First-principles data

MoO2Cl2 on the Si(100)-(2×1):H surface, one H on every dimer atom (coverage 0.85 per nm², reacted: split into MoOHCl2 (with H from the surface, on Si) and O (on Si), 1 Mo-O bond opened) was studied in HSE06-D3//r2SCAN+rVV10 (remark: not checked against measurements; other products may be lower), where its reaction energy for chemisorption from the gas, with reaction at the surface (negative = exothermic) equals -1.80 eV.
Within r2SCAN+rVV10, GeCl4 adsorbed on bare anatase TiO2(101) (coverage 0.86 per nm², reacted: split into GeCl3 (on O and Ti) and Cl (on Ti), 1 Ge-Cl bond opened) (remark: not checked against measurements; other products may be lower) is found to have a reaction energy for chemisorption from the gas, with reaction at the surface (negative = exothermic) of -1.26 eV.
Within rev-vdW-DF2//r2SCAN+rVV10, atomic H adsorbed on α-cristobalite SiO2(101) with 4.9 Si-H per nm² (coverage 0.61 per nm², reacted: H2 (with H from the surface, unbound)) (remark: not checked against measurements; other products may be lower) is found to have a reaction energy for chemisorption from the gas, with reaction at the surface (negative = exothermic) of -0.59 eV.
Within vdW-DF2, trimethylaluminum (TMA) adsorbed on clean W(110) (coverage 0.88 per nm², reacted: split into AlCH3 (on W) and 2 × CH3 (on W), 2 Al-C bonds opened) (remark: the same calculation in r2SCAN+rVV10 missed its lab check; counts from the monomer, though the vapour can be largely dimers; other products may be lower) is found to have a reaction energy for chemisorption from the gas, with reaction at the surface (negative = exothermic) of -1.58 eV.
HF on an AlN(0001) slab with NH2 on three out of four top Al atoms and NH3 on the others (coverage 1.00 per nm², reacted: split into F (on Al) and H (on N), 1 F-H bond opened) was studied in ωB97M-V//r2SCAN+rVV10 (remark: not checked against measurements; the slab has an unscreened polarization field; other products may be lower), where its reaction energy for chemisorption from the gas, with reaction at the surface (negative = exothermic) equals -1.59 eV.
Within r2SCAN+rVV10, CF3COOH on a (2×2)-O overlayer at fcc hollows on Ir(111), θ_O = 1/4 ML (coverage 0.98 per nm², reacted: split into C2O2F3 (on Ir) and H (on O), 1 O-H bond opened) (remark: not checked against measurements; other products may be lower) is found to have a reaction energy for chemisorption from the gas, with reaction at the surface (negative = exothermic) of -1.54 eV.
Within r2SCAN+rVV10, H2 on bare θ-phase TaN(0001) terminating in Ta (coverage 1.12 per nm², reacted: split into 2 × H (on Ta), 1 H-H bond opened) (remark: this method missed its lab check; the surface is metastable, as it has a lower form) is found to have a reaction energy for chemisorption from the gas, with reaction at the surface (negative = exothermic) of -2.92 eV.
SiMe3(NMe2) adsorbed on bare RuO2(110) (coverage 0.85 per nm², reacted: split into SiC3H9 (on O) and C2H6N (on Ru), 1 Si-N bond opened) was studied in rev-vdW-DF2 (remark: the same calculation in r2SCAN+rVV10 missed its lab check; other products may be lower), where its reaction energy for chemisorption from the gas, with reaction at the surface (negative = exothermic) equals -3.09 eV.
Within r2SCAN+rVV10, Si2Cl6 on bare NiSi(010), Miller indices referred to the Pnma cell with b as the short axis (coverage 0.89 per nm², reacted: split into Si2Cl4 (on Ni and Si) and 2 × Cl (on Si), 2 Si-Cl bonds opened) (remark: not checked against measurements; the thin slab distorts; the surface is metastable, as it has a lower form; other products may be lower) is found to have a reaction energy for chemisorption from the gas, with reaction at the surface (negative = exothermic) of -2.79 eV.
Within RPBE-D3//r2SCAN+rVV10, SiH3(NEt2) adsorbed on bare α-Al2O3(0001) (coverage 0.73 per nm², reacted: split into SiC4H12N (on Al and O) and H (on Al), 1 Si-H bond opened) (remark: not checked against measurements; other products may be lower) is found to have a reaction energy for chemisorption from the gas, with reaction at the surface (negative = exothermic) of -2.41 eV.
Within RPBE-D3//r2SCAN+rVV10, acetic acid adsorbed on bare monoclinic HfO2(001) (coverage 0.95 per nm², reacted: split into C2H3O (on Hf and O) and OH (on Hf), 1 C-O bond opened) (remark: the surface is metastable, as it has a lower form; other products may be lower) is found to have a reaction energy for chemisorption from the gas, with reaction at the surface (negative = exothermic) of -2.60 eV.
Within r2SCAN+rVV10, the H2S adsorption complex on clean Ti(0001) (coverage 0.84 per nm², reacted: split into S (on Ti) and 2 × H (on Ti), 2 S-H bonds opened) (remark: this method missed its lab check; the slab's magnetism is unchecked; the slab's magnetism is probably much exaggerated; other products may be lower) is found to have a reaction energy for chemisorption from the gas, with reaction at the surface (negative = exothermic) of -5.91 eV.